At the harmonic transition-state theory on RPBE//rev-vdW-DF2 level, the reaction SiH3N(CH3)2* → SiH2N(CH3)2* + H* on Si-terminated IrSi(011) (axes b < a < c) precovered with 5.1 F per nm² (lateral cell area: 1.57 nm²) (remark: any barrier to entering the layer is left out; only an estimate, as no saddle converged; may be too fast, as any rise to the separated fragments isn't counted) shows a log10 of the reactive sticking coefficient at 300 °C, neglecting site blocking by the layer of -6.2. At the harmonic transition-state theory on optB88-vdW//rev-vdW-DF2 level, the reaction Rh(cod)(Cp)* → Rh(cod)* + (Cp)* on Rh(211) precovered with 1.1 (Cp) per nm² (1.78 nm² cell, cod: 1,5-cyclooctadiene) (remark: the same calculation in rev-vdW-DF2 missed its lab check on clean surfaces' barriers; may be too fast, as any rise to the separated fragments isn't counted) shows a log10 of the reactive sticking coefficient at 300 °C, neglecting site blocking by the layer of 0.0. At the harmonic transition-state theory on rev-vdW-DF2 level, (CH3)2NNH2(ads) → CH3N(CH2)NH2(ads) + H(ads) on Ru(0001) with 1.3 nm⁻² of preadsorbed 2,3-dimethylbutadiene (1.59 nm² cell, dmbd: 2,3-dimethylbutadiene) (remark: this method missed its lab check on clean surfaces' barriers; any barrier to entering the layer is left out; may be too fast, as any rise to the separated fragments isn't counted) shows a log10 of the reactive sticking coefficient at 300 °C, neglecting site blocking by the layer of 0.0. At the harmonic transition-state theory on rev-vdW-DF2 level, the SiH2Cl2* → SiHCl2* + H* step on Si-terminated NbSi2(10-12) at a CH3 precoverage of 7.8 nm⁻² (lateral cell area: 1.53 nm²) (remark: this method missed its lab check on clean surfaces' barriers; the surface itself rearranges; the layer rearranges into a higher form than its reference, and a lower one may exist; may include a further rebuilding of the surface; the barrier may be far too high, as the top wasn't joined to the reactant; any barrier to entering the layer is left out; no saddle, as the path falls straight to the products) shows a log10 of the reactive sticking coefficient at 300 °C, neglecting site blocking by the layer of -8.5. At the harmonic transition-state theory on optB88-vdW//rev-vdW-DF2 level, the reaction SiH2I2* → SiHI2* + H* on Ni/Si-terminated NiSi(111) precovered with 6.9 Cl per nm² (1.16 nm² cell) (remark: the same calculation in rev-vdW-DF2 missed its lab check on clean surfaces' barriers) shows a log10 of the reactive sticking coefficient at 300 °C, neglecting site blocking by the layer of -7.6. At the harmonic transition-state theory on optB88-vdW//rev-vdW-DF2 level, the reaction Mo(CH2CHCHCH2)3* → Mo(CH2CHCHCH2)2* + CH2CHCHCH2* on Mo(110) precovered with 1.7 CH2CHCHCH2 per nm² (1.75 nm² cell) (remark: the same calculation in rev-vdW-DF2 missed its lab check on clean surfaces' barriers; the barrier may be far too high, as the path may not begin at the reactant's lowest pose; a lower path, on which other bonds change too, may exist; any barrier to entering the layer is left out; only an estimate, as no saddle converged; may be too fast, as any rise to the separated fragments isn't counted) shows a log10 of the reactive sticking coefficient at 300 °C, neglecting site blocking by the layer of 0.0. According to harmonic transition-state theory on RPBE//rev-vdW-DF2, the reaction SiCl4* → SiCl3* + Cl* on Si-terminated TaSi2(10-12) precovered with 11.8 Si per nm² (1.53 nm² cell) (remark: DFT didn't follow the whole path; may be too fast, as any rise to the separated fragments isn't counted) has a log10 of the reactive sticking probability at 300 °C of -12.0. At the harmonic transition-state theory on optB88-vdW//rev-vdW-DF2 level, the elementary step WOCl4* → WOCl3* + Cl* on tetragonal WSi2(112) (Si termination) with N(CH3)2 pre-adsorbed at 3.2 per nm² (lateral cell area: 1.24 nm²) (remark: the same calculation in rev-vdW-DF2 missed its lab check on clean surfaces' barriers; the layer rearranges into a higher form than its reference, and a lower one may exist; any barrier to entering the layer is left out; may be too fast, as any rise to the separated fragments isn't counted) shows a log10 of the reactive sticking coefficient at 300 °C, neglecting site blocking by the layer of 0.0. At the harmonic transition-state theory on RPBE//rev-vdW-DF2 level, the splitting of surface-bound ScI3 into surface-bound ScI2 and I on the Al/Sc-terminated (111) face of Al3Sc already carrying 16.4 adsorbed aluminum atoms per square nanometer (lateral cell area: 1.16 nm²) (remark: the barrier may be too high, as the path starts above the reactants' lowest state; the saddle has no imaginary mode on a rigid slab; the surface itself rearranges; the saddle is mainly another motion than the bond's breaking; may be too fast, as any rise to the separated fragments isn't counted) shows a log10 of the reactive sticking probability at 300 °C of 0.0. At the harmonic transition-state theory on RPBE//rev-vdW-DF2 level, the Co(CH2CHCH2)(CO)3* → Co(CO)3* + CH2CHCH2* step on Si-terminated CoSi2(111) already holding 2.7 N(CH3)2* per nm² (lateral cell area: 1.49 nm²) (remark: the path may rise further; a lower path may have been missed; only an estimate, as no saddle converged; may be too fast, as any rise to the separated fragments isn't counted) shows a log10 of the reactive sticking coefficient at 300 °C, neglecting site blocking by the layer of -21.5. According to harmonic transition-state theory on RPBE//rev-vdW-DF2, the surface reaction SiHCl3(a) → SiHCl2(a) + Cl(a) on the Si termination of tetragonal MoSi2(112) in the presence of 8.1 preadsorbed Cl atoms per nm² (lateral cell area: 1.24 nm²) (remark: the layer has a lower arrangement that the search missed; the surface itself rearranges; the layer rearranges into a higher form than its reference, and a lower one may exist; may include a further rebuilding of the surface) has a log10 of the reactive sticking coefficient at 300 °C, neglecting site blocking by the layer of -39.8. According to harmonic transition-state theory on r2SCAN+rVV10//rev-vdW-DF2, the reaction Ti(N(CH3)2)2Cl2* → Ti(N(CH3)2)2Cl* + Cl* on Al-terminated γ-TiAl(110) precovered with 6.6 H per nm² (1.37 nm² cell) (remark: the same calculation in rev-vdW-DF2 missed its lab check on clean surfaces' barriers; the energy of spin polarization is rev-vdW-DF2's; counts from the reactant's rearranged layer; the slab's lower magnetic state isn't used; may be too fast, as any rise to the separated fragments isn't counted) has a log10 of the reactive sticking coefficient at 300 °C, neglecting site blocking by the layer of 0.0. According to harmonic transition-state theory on optB88-vdW//rev-vdW-DF2, the reaction Al(CH3CH(CH2)CH3)3* → Al(CH3CH(CH2)CH3)2* + CH3CH(CH2)CH3* on Al-terminated RuAl(100) precovered with 1.9 acac per nm² (1.61 nm² cell, acac: acetylacetonate) (remark: the same calculation in rev-vdW-DF2 missed its lab check on clean surfaces' barriers; the barrier may be too high, as the path starts above the reactants' lowest state; any barrier to entering the layer is left out; only an estimate, as no saddle converged; may be too fast, as any rise to the separated fragments isn't counted) has a log10 of the reactive sticking coefficient at 300 °C, neglecting site blocking by the layer of -0.1. According to harmonic transition-state theory on r2SCAN+rVV10//rev-vdW-DF2, the reaction Ir(acac)(CO)2* → Ir(CO)2* + acac* on Ir(211) precovered with 1.6 acac per nm² (1.82 nm² cell, acac: acetylacetonate) (remark: the same calculation in rev-vdW-DF2 missed its lab check on clean surfaces' barriers; the layer has a lower arrangement that the search missed; the barrier may be too high, as the path starts above the reactants' lowest state; the layer rearranges into a higher form than its reference, and a lower one may exist; the search may have missed a lower arrangement of the layer; may be too fast, as any rise to the separated fragments isn't counted) has a log10 of the reactive sticking coefficient at 300 °C, neglecting site blocking by the layer of 0.0. According to harmonic transition-state theory on r2SCAN+rVV10//rev-vdW-DF2, the reaction CuCl* → Cu* + Cl* on Al-terminated θ-CuAl2(001) precovered with 5.5 Cu per nm² (1.46 nm² cell) (remark: the same calculation in rev-vdW-DF2 missed its lab check on clean surfaces' barriers; the layer has a lower arrangement that the search missed; the surface itself rearranges; the layer rearranges into a lower form than its reference; a lower path, on which other bonds change too, may exist) has a log10 of the reactive sticking probability at 300 °C of 0.0. At the harmonic transition-state theory on rev-vdW-DF2 level, the reaction Rh(CH2CHCH2)(CO)2* → Rh(CO)2* + CH2CHCH2* on Si-terminated MnP-type RhSi(011) (axes b < a < c) precovered with 7.6 CH3 per nm² (lateral cell area: 1.58 nm²) (remark: this method missed its lab check on clean surfaces' barriers; the saddle has no imaginary mode on a rigid slab; the layer rearranges into a higher form than its reference, and a lower one may exist; the search may have missed a lower arrangement of the layer; may be too fast, as any rise to the separated fragments isn't counted) shows a log10 of the reactive sticking coefficient at 300 °C, neglecting site blocking by the layer of -3.8. According to harmonic transition-state theory on rev-vdW-DF2, the reaction Ni(CO)4* → Ni(CO)3* + CO* on Ni-terminated δ-Ni2Si(100) (axes b < a < c) precovered with 13.4 Si per nm² (lateral cell area: 1.05 nm²) (remark: this method missed its lab check on clean surfaces' barriers; may be too fast, as any rise to the separated fragments isn't counted) has a log10 of the reactive sticking probability at 300 °C of -0.5. At the harmonic transition-state theory on RPBE//rev-vdW-DF2 level, the splitting of surface-bound Al(CH3)2Cl into surface-bound Al(CH3)2 and Cl on the Al/Rh-terminated (110) face of RhAl already carrying 15.8 adsorbed rhodium atoms per square nanometer (lateral cell area: 1.01 nm²) (remark: may be too fast, as any rise to the separated fragments isn't counted) shows a log10 of the reactive sticking probability at 300 °C of 0.0. According to harmonic transition-state theory on rev-vdW-DF2, MoO2Cl2* dissociation into MoOCl2* and O* on Si-terminated Mo3Si(110) with 14.8 preadsorbed H atoms per nm² (lateral cell area: 1.35 nm²) (remark: this method missed its lab check on clean surfaces' barriers; the layer rearranges into a higher form than its reference, and a lower one may exist; a lower path, on which other bonds change too, may exist; may be too fast, as any rise to the separated fragments isn't counted) has a log10 of the reactive sticking coefficient at 300 °C, neglecting site blocking by the layer of 0.0. According to harmonic transition-state theory on r2SCAN+rVV10//rev-vdW-DF2, Al(CH3)2Cl* dissociation to Al(CH3)2* and Cl* on the Al/Ni-terminated NiAl(110) surface at a preadsorbed PF3 coverage of 3.2 nm⁻² (lateral cell area: 0.94 nm²) (remark: the same calculation in rev-vdW-DF2 missed its lab check on clean surfaces' barriers; no saddle was found on the path; may be too fast, as any rise to the separated fragments isn't counted) has a log10 of the reactive sticking coefficient at 300 °C, neglecting site blocking by the layer of 0.0. According to harmonic transition-state theory on RPBE//rev-vdW-DF2, SiH2I2* → SiHI2* + H* on Ru/Si-terminated CsCl-type RuSi(110) with 12.3 O/nm² preadsorbed (lateral cell area: 0.97 nm²) (remark: the layer has a lower arrangement that the search missed; the surface itself rearranges; counts from the reactant's rearranged layer; the search may have missed a lower arrangement of the layer; may include a further rebuilding of the surface) has a log10 of the reactive sticking coefficient at 300 °C, neglecting site blocking by the layer of -19.0. According to harmonic transition-state theory on rev-vdW-DF2, the elementary step *SiH3N(CH3)2 → *SiH2N(CH3)2 + *H on Si-terminated C54-TiSi2(111) in the presence of 1.7 preadsorbed C6H6 per nm² (lateral cell area: 1.82 nm²) (remark: this method missed its lab check on clean surfaces' barriers; any barrier to entering the layer is left out; may be too fast, as any rise to the separated fragments isn't counted) has a log10 of the reactive sticking coefficient at 300 °C, neglecting site blocking by the layer of 0.0.